{"compound": "the reaction Hf(NH)Cl* → HfNCl* + H* on Hf/N-terminated HfN(100)", "method": "rev-vdW-DF2", "remark": "the program warned about an electronic state; the barrier may be too low, as DFT didn't follow the whole path", "N-H distance in the transition state (breaking bond) [Å]": 1.49, "magnitude of the transition state's imaginary frequency (rigid slab) [cm-1]": 1247, "net Bader charge on the adsorbate in the transition state [e]": -0.80, "zero-point correction to the forward barrier [eV]": -0.12}
{"compound": "decomposition of chemisorbed or physisorbed Ti(NH)Cl3 to surface-bound TiNCl3 and H on N/Ti-terminated TiN(100)", "method": "rev-vdW-DF2", "N-H distance in the transition state (breaking bond) [Å]": 1.39, "magnitude of the transition state's imaginary frequency (rigid slab) [cm-1]": 1467, "net Bader charge on the adsorbate in the transition state [e]": -1.01, "zero-point correction to the forward barrier [eV]": -0.11}
{"compound": "the reaction N(CH3)2* + N2H4* → HN(CH3)2* + NH2NH* on N-terminated ε-TaN(10-11)", "method": "rev-vdW-DF2", "N-H distance in the transition state (breaking bond) [Å]": 1.25, "N-H distance in the transition state (forming bond) [Å]": 1.40, "magnitude of the transition state's imaginary frequency (rigid slab) [cm-1]": 1087, "net Bader charge on the adsorbate in the transition state [e]": -0.52, "zero-point correction to the forward barrier [eV]": -0.12}
{"compound": "surface reaction CH₃NH_ads → CH₃N_ads + H_ads on NiAl(110), Al/Ni termination", "method": "rev-vdW-DF2", "N-H distance in the transition state (breaking bond) [Å]": 1.40, "magnitude of the transition state's imaginary frequency (rigid slab) [cm-1]": 1093, "net Bader charge on the adsorbate in the transition state [e]": -1.12, "zero-point correction to the forward barrier [eV]": -0.21}
{"compound": "reaction NH3* → NH2* + H* on Ru(0001) precovered with 1.3 chd per nm²", "system": "1.59 nm² cell, chd: 1,3-cyclohexadiene", "method": "rev-vdW-DF2", "remark": "the search may have missed a lower arrangement of the layer", "N-H distance in the transition state (breaking bond) [Å]": 1.54, "magnitude of the transition state's imaginary frequency (rigid slab) [cm-1]": 1142, "net Bader charge on the adsorbate in the transition state [e]": -0.28, "zero-point correction to the forward barrier [eV]": -0.25}
{"compound": "amidinate-to-amidine conversion on Cu(111) (iPr-amd* + N₂H₄* → HiPr-amd* + NH₂NH*)", "system": "HiPr-amd: N,N'-diisopropylacetamidine, iPr-amd: N,N'-diisopropylacetamidinate", "method": "rev-vdW-DF2", "N-H distance in the transition state (breaking bond) [Å]": 1.36, "N-H distance in the transition state (forming bond) [Å]": 1.24, "magnitude of the transition state's imaginary frequency (rigid slab) [cm-1]": 935, "net Bader charge on the adsorbate in the transition state [e]": -0.41, "zero-point correction to the forward barrier [eV]": -0.12}
{"compound": "dissociation of adsorbed CHNH into HCN* and H* on Si-terminated NiSi₂(111)", "method": "rev-vdW-DF2", "N-H distance in the transition state (breaking bond) [Å]": 1.44, "magnitude of the transition state's imaginary frequency (rigid slab) [cm-1]": 1403, "net Bader charge on the adsorbate in the transition state [e]": -1.55, "zero-point correction to the forward barrier [eV]": -0.15}
{"compound": "surface reaction CH₃NH_ads → CH₃N_ads + H_ads on Ti₅Si₃(0001), Si/Ti termination", "method": "rev-vdW-DF2", "remark": "the program warned about an electronic state", "N-H distance in the transition state (breaking bond) [Å]": 1.33, "magnitude of the transition state's imaginary frequency (rigid slab) [cm-1]": 1281, "net Bader charge on the adsorbate in the transition state [e]": -0.98, "zero-point correction to the forward barrier [eV]": -0.18}
{"compound": "surface reaction NH₃_ads → NH₂_ads + H_ads on CoAl(110), Al/Co termination", "method": "rev-vdW-DF2", "N-H distance in the transition state (breaking bond) [Å]": 1.37, "magnitude of the transition state's imaginary frequency (rigid slab) [cm-1]": 1065, "net Bader charge on the adsorbate in the transition state [e]": -0.36, "zero-point correction to the forward barrier [eV]": -0.17}
{"compound": "dissociation of adsorbed CH₃NH₂ into adsorbed CH₃NH and H on Mo/N-terminated β-Mo₂N(001)", "method": "rev-vdW-DF2", "N-H distance in the transition state (breaking bond) [Å]": 1.48, "magnitude of the transition state's imaginary frequency (rigid slab) [cm-1]": 1332, "net Bader charge on the adsorbate in the transition state [e]": -0.41, "zero-point correction to the forward barrier [eV]": -0.26}
{"compound": "NH₂(ads) → NH(ads) + H(ads) on the W(110) surface", "method": "rev-vdW-DF2", "N-H distance in the transition state (breaking bond) [Å]": 1.23, "magnitude of the transition state's imaginary frequency (rigid slab) [cm-1]": 886, "net Bader charge on the adsorbate in the transition state [e]": -0.78, "zero-point correction to the forward barrier [eV]": -0.20}
{"compound": "dissociation of adsorbed NH₃ into NH₂* and H* on Si-terminated CoSi₂(111)", "method": "rev-vdW-DF2", "remark": "a stray imaginary mode, so a lower structure may lie near", "N-H distance in the transition state (breaking bond) [Å]": 1.48, "magnitude of the transition state's imaginary frequency (rigid slab) [cm-1]": 1199, "net Bader charge on the adsorbate in the transition state [e]": -0.42, "zero-point correction to the forward barrier [eV]": -0.25}
{"compound": "the reaction NH2* + O* → NH* + OH* on Al/Ir-terminated IrAl(110)", "method": "rev-vdW-DF2", "N-H distance in the transition state (breaking bond) [Å]": 1.31, "H-O distance in the transition state (forming bond) [Å]": 1.20, "magnitude of the transition state's imaginary frequency (rigid slab) [cm-1]": 1135, "net Bader charge on the adsorbate in the transition state [e]": -1.73, "zero-point correction to the forward barrier [eV]": -0.14}
{"compound": "the reaction HN(CH3)2* → N(CH3)2* + H* on Si-terminated Mo3Si(110)", "method": "rev-vdW-DF2", "N-H distance in the transition state (breaking bond) [Å]": 1.57, "magnitude of the transition state's imaginary frequency (rigid slab) [cm-1]": 1234, "net Bader charge on the adsorbate in the transition state [e]": -0.59, "zero-point correction to the forward barrier [eV]": -0.27}
{"compound": "surface reaction CH₂NH₂_ads → CH₂NH_ads + H_ads on Al₃Sc(111), Al/Sc termination", "method": "rev-vdW-DF2", "N-H distance in the transition state (breaking bond) [Å]": 1.35, "magnitude of the transition state's imaginary frequency (rigid slab) [cm-1]": 1301, "net Bader charge on the adsorbate in the transition state [e]": -1.44, "zero-point correction to the forward barrier [eV]": -0.21}
{"compound": "CHNH(ads) → HCN(ads) + H(ads) on Al-terminated γ-TiAl(110)", "method": "rev-vdW-DF2", "N-H distance in the transition state (breaking bond) [Å]": 1.38, "magnitude of the transition state's imaginary frequency (rigid slab) [cm-1]": 1216, "net Bader charge on the adsorbate in the transition state [e]": -2.37, "zero-point correction to the forward barrier [eV]": -0.15}
{"compound": "CHNH₂(ads) → CHNH(ads) + H(ads) on Al-terminated θ-phase CuAl₂(001)", "method": "rev-vdW-DF2", "N-H distance in the transition state (breaking bond) [Å]": 1.54, "magnitude of the transition state's imaginary frequency (rigid slab) [cm-1]": 1040, "zero-point correction to the forward barrier [eV]": -0.24}
{"compound": "CNH(ads) → CN(ads) + H(ads) on the Ir(111) surface", "method": "rev-vdW-DF2", "N-H distance in the transition state (breaking bond) [Å]": 1.45, "magnitude of the transition state's imaginary frequency (rigid slab) [cm-1]": 1382, "net Bader charge on the adsorbate in the transition state [e]": -0.45, "zero-point correction to the forward barrier [eV]": -0.17}
{"compound": "the reaction CHNH2* → CHNH* + H* on Ni/Si-terminated NiSi(010) (axes b < a < c)", "method": "rev-vdW-DF2", "N-H distance in the transition state (breaking bond) [Å]": 1.43, "magnitude of the transition state's imaginary frequency (rigid slab) [cm-1]": 1378, "net Bader charge on the adsorbate in the transition state [e]": -1.31, "zero-point correction to the forward barrier [eV]": -0.20}
{"compound": "*NH₂ + *O → *NH + *OH on Rh(111)", "method": "rev-vdW-DF2", "N-H distance in the transition state (breaking bond) [Å]": 1.37, "H-O distance in the transition state (forming bond) [Å]": 1.18, "magnitude of the transition state's imaginary frequency (rigid slab) [cm-1]": 1331, "net Bader charge on the adsorbate in the transition state [e]": -0.93, "zero-point correction to the forward barrier [eV]": -0.16}
{"compound": "NH* dissociation to H* and N* on δ-Ni₂Si(100) with Ni termination (indexed with b < a < c)", "method": "rev-vdW-DF2", "N-H distance in the transition state (breaking bond) [Å]": 1.64, "magnitude of the transition state's imaginary frequency (rigid slab) [cm-1]": 942, "net Bader charge on the adsorbate in the transition state [e]": -1.30, "zero-point correction to the forward barrier [eV]": -0.17}
{"compound": "surface reaction NH(ads) + O(ads) → OH(ads) + N(ads) on Si-terminated IrSi(011) (b < a < c setting)", "method": "rev-vdW-DF2", "N-H distance in the transition state (breaking bond) [Å]": 1.21, "H-O distance in the transition state (forming bond) [Å]": 1.34, "magnitude of the transition state's imaginary frequency (rigid slab) [cm-1]": 976, "net Bader charge on the adsorbate in the transition state [e]": -2.32, "zero-point correction to the forward barrier [eV]": -0.11}
{"compound": "elementary step *NH → *H + *N on the Al-terminated (110) surface of Al₃Ti", "method": "rev-vdW-DF2", "N-H distance in the transition state (breaking bond) [Å]": 1.54, "magnitude of the transition state's imaginary frequency (rigid slab) [cm-1]": 1288, "net Bader charge on the adsorbate in the transition state [e]": -2.12, "zero-point correction to the forward barrier [eV]": -0.18}
{"compound": "NH₂(a) + O(a) → NH(a) + OH(a) step at the silicon-terminated (011) plane of the MnP-type phase of RhSi (indexed with b < a < c)", "method": "rev-vdW-DF2", "N-H distance in the transition state (breaking bond) [Å]": 1.32, "H-O distance in the transition state (forming bond) [Å]": 1.22, "magnitude of the transition state's imaginary frequency (rigid slab) [cm-1]": 1122, "net Bader charge on the adsorbate in the transition state [e]": -1.92, "zero-point correction to the forward barrier [eV]": -0.09}